First-principles data

trigonal InGa4AlSb6 [P3m1, #156] | PBEsol | bulk modulus B 50 GPa
tetragonal Co4NbV3 [I4/mmm, #139] | PET-OMat-S (machine-learned potential) | bulk modulus B 209 GPa
InGa2AsP2 [I-4m2] | PBEsol | bulk modulus B 73 GPa
tetragonal AgBSe2 [I-42d, #122] | SevenNet-l3i5 (machine-learned potential) (remark: doubtful: the cell is unstable against strain in DFT) | bulk modulus B 64 GPa